Calculated properties

| Formula | Case | Functional | Remark | Result |
|---|---|---|---|---|
| CH₄ on bare tetragonal rutile SnO₂(110) | 0.78 intact molecules per nm² | r2SCAN+rVV10 | - | adsorption-induced deformation energy of the surface 0.03 eV; deformation energy of the adsorbate 0.05 eV; interaction energy (E_int) of the distorted fragments, adsorbate and surface -0.49 eV; non-local dispersion part of the adsorption energy -0.16 eV; change in vibrational zero-point energy (ZPE) due to adsorption 0.04 eV; largest harmonic wavenumber of the adsorbed species 3156 1/cm |
| benzene adsorbed on bare C54-TiSi2(001) | coverage 0.64 per nm², intact | r2SCAN+rVV10 | the thin slab distorts; the surface is metastable, as it has a lower form | adsorption-induced deformation energy of the surface 0.04 eV; deformation energy of the adsorbate 0.01 eV; interaction energy (E_int) of the distorted fragments, adsorbate and surface -0.80 eV; non-local dispersion part of the adsorption energy -0.38 eV |
| H2S adsorbed on α-quartz SiO2(0001) with 9.7 F per nm² | coverage 0.70 per nm², intact | r2SCAN+rVV10 | - | adsorption-induced deformation energy of the surface 0.02 eV; deformation energy of the adsorbate 0.00 eV; interaction energy (E_int) of the distorted fragments, adsorbate and surface -0.25 eV; non-local dispersion part of the adsorption energy -0.11 eV; change in vibrational zero-point energy (ZPE) due to adsorption 0.04 eV; largest harmonic wavenumber of the adsorbed species 2720 1/cm |
| CHF₃ adsorbed on hydroxylated α-Al₂O₃(0001) with 15.3 × 10¹⁴ bridging OH per cm² | 0.73 intact molecules per nm² | r2SCAN+rVV10 | - | adsorption-induced deformation energy of the surface 0.06 eV; deformation energy of the adsorbate 0.01 eV; interaction energy (E_int) of the distorted fragments, adsorbate and surface -0.48 eV; non-local dispersion part of the adsorption energy -0.16 eV; change in vibrational zero-point energy (ZPE) due to adsorption 0.02 eV; largest harmonic wavenumber of the adsorbed species 3145 1/cm |
| O2 adsorbed on chlorinated monoclinic HfO2(-111), with 2.3 terminal Cl and 6.9 bridging Cl per nm² | coverage 0.76 per nm², intact | r2SCAN+rVV10 | - | adsorption-induced deformation energy of the surface 0.00 eV; deformation energy of the adsorbate 0.00 eV; interaction energy (E_int) of the distorted fragments, adsorbate and surface -0.13 eV; non-local dispersion part of the adsorption energy -0.09 eV; change in vibrational zero-point energy (ZPE) due to adsorption 0.01 eV; largest harmonic wavenumber of the adsorbed species 1624 1/cm |
| Hf(OMe)4 adsorbed on TiN(111), with a full layer of O in the places of the next N, and H on one O in three | coverage 1.08 per nm², intact | r2SCAN+rVV10 | an idealized termination | adsorption-induced deformation energy of the surface 0.86 eV; deformation energy of the adsorbate 1.14 eV; interaction energy (E_int) of the distorted fragments, adsorbate and surface -4.28 eV; non-local dispersion part of the adsorption energy -0.65 eV |
| AlHMe2 adsorbed on Si(100)-(2×1), with one OH and one H on each dimer, and every OH on the same side of the row | coverage 0.85 per nm², intact | r2SCAN+rVV10 | - | adsorption-induced deformation energy of the surface 0.19 eV; deformation energy of the adsorbate 0.29 eV; interaction energy (E_int) of the distorted fragments, adsorbate and surface -1.93 eV; non-local dispersion part of the adsorption energy -0.24 eV |
| phenol adsorbed on Ir(111), with a quarter layer of O in fcc hollows (2×2) | coverage 0.98 per nm², intact | r2SCAN+rVV10 | a bond of the surface opens | adsorption-induced deformation energy of the surface 2.44 eV; deformation energy of the adsorbate 4.04 eV; interaction energy (E_int) of the distorted fragments, adsorbate and surface -8.51 eV; non-local dispersion part of the adsorption energy -0.82 eV |
| CH₂F₂ on hydroxylated anatase TiO₂(001) with 4.7 terminal OH per nm² | 0.78 intact molecules per nm² | r2SCAN+rVV10 | the real surface's reconstruction is left out | adsorption-induced deformation energy of the surface 0.02 eV; deformation energy of the adsorbate 0.01 eV; interaction energy (E_int) of the distorted fragments, adsorbate and surface -0.41 eV; non-local dispersion part of the adsorption energy -0.15 eV; change in vibrational zero-point energy (ZPE) due to adsorption 0.02 eV; largest harmonic wavenumber of the adsorbed species 3141 1/cm |
| acetic acid adsorbed on θ-TaN(0001), with a full layer of NH in the places of the next N | 1.12 intact molecules per nm² | r2SCAN+rVV10 | an idealized termination | adsorption-induced deformation energy of the surface 0.11 eV; deformation energy of the adsorbate 0.03 eV; interaction energy (E_int) of the distorted fragments, adsorbate and surface -0.68 eV; non-local dispersion part of the adsorption energy -0.21 eV |
| SiH₃(NiPr₂)(ads) on β-Si₃N₄(0001), surface termination 6.0 NH₂/nm² + 6.0 NH/nm² | 0.67 intact molecules per nm² | r2SCAN+rVV10 | - | adsorption-induced deformation energy of the surface 0.01 eV; deformation energy of the adsorbate 0.02 eV; interaction energy (E_int) of the distorted fragments, adsorbate and surface -0.57 eV; non-local dispersion part of the adsorption energy -0.39 eV |
| SiH3(NMe2) adsorbed on bare RuAl(110) | 1.00 intact molecules per nm² | r2SCAN+rVV10 | at best metastable, as a reacted form is lower in r2SCAN+rVV10 | adsorption-induced deformation energy of the surface 0.14 eV; deformation energy of the adsorbate 0.23 eV; interaction energy (E_int) of the distorted fragments, adsorbate and surface -1.52 eV; non-local dispersion part of the adsorption energy -0.45 eV |